First-principles data

| compound | space group | system | theory | remark | excess energy with respect to bulk at 0 K with metallic aluminum as the reference for surplus atoms [eV/atom] | nominal-area surface energy γ (0 K, excess atoms at the chemical potential of bulk Al metal) [J m-2] |
|---|---|---|---|---|---|---|
| triniobium aluminide (Nb3Al) | Pm-3n | freestanding 0.46-nm-diameter nanowire oriented along the [110] direction, 7-atom Al2Nb5 repeat unit | r2SCAN | not checked against measurements; magnetic here, unlike the bulk, perhaps spuriously | 2.262 | 2.38 |